We ran SevenNet-l3i5 (machine-learned potential) on ordered SnTe0.75Se0.25 in Pm-3m, no. 221 (remark: doubtful: the cell and its end members may not have kept one structure) and found that its E_mix (ref. SnTe and SnSe, both Fm-3m) is 22.22 meV/atom.